Simulation summary

PBE gives SrRh2As2 [I4/mmm] a formation enthalpy of -0.79 eV/atom. PBE gives tetragonal Fe2Co [I4/mcm, #140] a formation enthalpy of 0.20 eV/atom.